Computed values

Calculations on Pd6NiBi in No. 123 with DFT (LDA) yield an orbital magnetic moment of the most magnetic element of 0.068 μB, a Voigt-Reuss-Hill Poisson ratio ν_VRH of 0.394, a longitudinal sound velocity vl (polycrystalline) of 4.406 km s⁻¹, a S-wave velocity of the polycrystalline material of 1.842 km s⁻¹ and a θD^el of 252.8 K.

Calculations on MnNi2Ga in No. 123 with DFT (LDA) yield an orbital magnetic moment of the most magnetic element of 0.027 μB.

With DFT-r2SCAN, we obtain for Mn6GaSn in P4/mmm (remark: not the ground state; doubtful) an orbital magnetic moment of the most magnetic element of 0.003 μB.

Calculations on CsCo2Se2 in No. 139 with DFT-r2SCAN (remark: doubtful) yield an orbital magnetic moment of the most magnetic element of 0.099 μB.

Calculations on CoRu2Sb in No. 225 (+3% equibiaxial strain in (111)) with DFT-PBEsol yield an orbital magnetic moment of the most magnetic element of 0.154 μB, an elastic strain energy of 29.61 meV per atom and a mean biaxial stress (tension positive) of 10.94 GPa.

Calculations on CoAg in R-3m (at 6 GPa) with DFT (LDA) yield an orbital magnetic moment of the most magnetic element of 0.087 μB.

Calculations on TaRuCoGa in No. 216 (-2% equibiaxial strain in (111)) with DFT (LDA) yield an orbital magnetic moment of the most magnetic element of 0.022 μB, an elastic strain energy of 14.38 meV per atom and a mean biaxial stress (tension positive) of -8.675 GPa.

With DFT-PBEsol, we obtain for Rh3Co in No. 221 (ε_[110] = -0.75%, uniaxial) an orbital magnetic moment of the most magnetic element of 0.085 μB, an elastic strain energy of 1.004 meV per atom and a uniaxial stress (+ tensile, − compressive) of -2.999 GPa.

With DFT-PBEsol, we obtain for FeCo2Sn in P4/mmm an orbital magnetic moment of the most magnetic element of 0.076 μB.

With WC, we obtain for Fe2CoPt in I4/mmm an orbital magnetic moment of the most magnetic element of 0.077 μB.

Calculations on ZnMnF6 in P312 with DFT-PBEsol (remark: doubtful: the differences between the cells may be largely numerical noise or rounding) yield an orbital magnetic moment of the most magnetic element of -0.025 μB.

With DFT (LDA), we obtain for inverse Heusler Fe2CoSi in No. 216 (+1% equibiaxial strain in (001)) an orbital magnetic moment of the most magnetic element of 0.026 μB, an elastic strain energy of 1.490 meV per atom and a mean biaxial stress (tension positive) of 2.497 GPa.

With rVV10, we obtain for V5CrFe4 in No. 123 an orbital magnetic moment of the most magnetic element of 0.016 μB, a Voigt-Reuss-Hill Poisson ratio ν_VRH of 0.342, a longitudinal sound velocity vl (polycrystalline) of 6.597 km s⁻¹, a S-wave velocity of the polycrystalline material of 3.229 km s⁻¹ and a θD^el of 470.2 K.

With DFT-PBEsol, we obtain for FeRu2Rh in No. 119 (remark: not the ground state) an orbital magnetic moment of the most magnetic element of 0.067 μB.

Calculations on Pt4Co4Al in No. 139 with DFT (LDA) yield an orbital magnetic moment of the most magnetic element of 0.060 μB, a Voigt-Reuss-Hill Poisson ratio ν_VRH of 0.302, a longitudinal sound velocity vl (polycrystalline) of 4.965 km s⁻¹, a S-wave velocity of the polycrystalline material of 2.643 km s⁻¹ and a θD^el of 378.1 K.

With DFT-PBEsol, we obtain for MnAu2Sn in Fm-3m (-1.5% uniaxial strain along [111]) an orbital magnetic moment of the most magnetic element of -0.007 μB, an elastic strain energy of 1.222 meV per atom and a uniaxial stress (+ tensile, − compressive) of -1.504 GPa.

With DFT (LDA), we obtain for VCo in No. 221 (ε_[111] = +3%, uniaxial) an orbital magnetic moment of the most magnetic element of 0.032 μB, an elastic strain energy of 7.655 meV per atom and a uniaxial stress (+ tensile, − compressive) of 7.134 GPa.

With DFT-r2SCAN, we obtain for NbMn2Fe in P4/mmm (on the lattice of NbRu2Fe) (remark: doubtful) an orbital magnetic moment of the most magnetic element of 0.048 μB.

With rVV10, we obtain for TiMnFePt in No. 216 ((001)-plane biaxial strain: +2.25%, cell clamped out of plane) an orbital magnetic moment of the most magnetic element of 0.038 μB, an elastic strain energy of 15.23 meV per atom and a mean biaxial stress (tension positive) of 7.270 GPa.

Calculations on full-Heusler CrCo2Ge (-4.5% equibiaxial strain in (110)) with DFT (LDA) yield an orbital magnetic moment of the most magnetic element of 0.004 μB, an elastic strain energy of 74.66 meV per atom and a mean biaxial stress (tension positive) of -24.84 GPa.

Calculations on RhPtNiGa in No. 216 (+1.5% equibiaxial strain in (110)) with DFT-PBEsol yield an orbital magnetic moment of the most magnetic element of 0.045 μB, an elastic strain energy of 6.036 meV per atom and a mean biaxial stress (tension positive) of 4.857 GPa.

Calculations on TiOsFeAl in F-43m (+3.6% biaxial strain in the (001) plane) with DFT (LDA) yield an orbital magnetic moment of the most magnetic element of 0.053 μB, an elastic strain energy of 35.51 meV per atom and a mean biaxial stress (tension positive) of 12.15 GPa.

With DFT-PBEsol, we obtain for TaRuFe2 in No. 123 an orbital magnetic moment of the most magnetic element of 0.050 μB.

With DFT-r2SCAN, we obtain for Co2B in No. 140 ((001)-plane biaxial strain: +2.4%, cell clamped out of plane) (remark: doubtful) an orbital magnetic moment of the most magnetic element of 0.040 μB, an elastic strain energy of 19.58 meV per atom and a mean biaxial stress (tension positive) of 14.09 GPa.

With DFT-PBEsol, we obtain for L12 PtNi3 in No. 221 ((111)-plane biaxial strain: +2%, cell clamped out of plane) an orbital magnetic moment of the most magnetic element of 0.027 μB, an elastic strain energy of 15.04 meV per atom and a mean biaxial stress (tension positive) of 10.02 GPa.

Calculations on B2 CoFe (ε_[001] = +0.8%, uniaxial) with DFT-PBEsol yield an orbital magnetic moment of the most magnetic element of 0.055 μB, an elastic strain energy of 0.305 meV per atom and a uniaxial stress (+ tensile, − compressive) of 1.333 GPa.

With DFT-PBEsol, we obtain for VMnIrAu in No. 47 (remark: doubtful) an orbital magnetic moment of the most magnetic element of 0.015 μB, a polycrystalline shear modulus in the Voigt-Reuss-Hill approximation of 126.6 GPa, a Young's modulus (Voigt–Reuss–Hill average) of 317.9 GPa, a Voigt-Reuss-Hill Poisson ratio ν_VRH of 0.256, a longitudinal sound velocity vl (polycrystalline) of 5.116 km s⁻¹ and a S-wave velocity of the polycrystalline material of 2.929 km s⁻¹.

With DFT (LDA), we obtain for D03 Fe3Al (+2% equibiaxial strain in (111)) an orbital magnetic moment of the most magnetic element of 0.043 μB, an elastic strain energy of 4.013 meV per atom and a mean biaxial stress (tension positive) of 5.672 GPa.

Calculations on TaRhCoPt in No. 47 (ε_[001] = +0.5%, uniaxial) with DFT-PBEsol yield an orbital magnetic moment of the most magnetic element of 0.001 μB, an elastic strain energy of 0.293 meV per atom and a uniaxial stress (+ tensile, − compressive) of 1.466 GPa.

Calculations on CrC2 in P6/mmm with DFT-PBEsol (remark: not the ground state) yield an orbital magnetic moment of the most magnetic element of -0.004 μB.

Calculations on Fe3GaZn2 in P4/mmm with DFT (LDA) (remark: doubtful: it relaxed to a cell whose proportions differ from the given one's by over 8%) yield an orbital magnetic moment of the most magnetic element of 0.064 μB and a Voigt-Reuss-Hill Poisson ratio ν_VRH of 0.348.

With DFT-PBEsol, we obtain for full-Heusler MnCo2Al (+0.75% equibiaxial strain in (001)) an orbital magnetic moment of the most magnetic element of 0.015 μB, an elastic strain energy of 1.060 meV per atom and a mean biaxial stress (tension positive) of 2.033 GPa.